PBEsol on HSE06 geometries run on diamond cubic Si (Fd-3m), Au on Si's site next to Ge on Si's site, charge 0, spin 3/2, about C3v symmetry, nucleus: Au with 3 Si at 2.42 Å and 1 Ge at 2.52 Å, part of the defect and with the most spin (remark: transition-metal guests' couplings missed their lab check; the ground state is unsure; the orbital term is left out, and may be large) finished: isotropic HFCC of gold-197 = -15.1 MHz, gold-197 anisotropic hf parameter b (A∥ = a + 2b) = -0.56 MHz
hybrid DFT (HSE06) run on 2H-AlN, substitutional Au on the Al site (Au_Al), charge -1, spin 1/2, about C3v symmetry, nucleus: Au with 4 N at 2.15 to 2.20 Å, part of the defect and with the most spin (remark: transition-metal guests' couplings missed their lab check; the orbital term is left out, and may be large) finished: isotropic HFCC of gold-197 = -109 MHz, gold-197 anisotropic hf parameter b (A∥ = a + 2b) = 25.7 MHz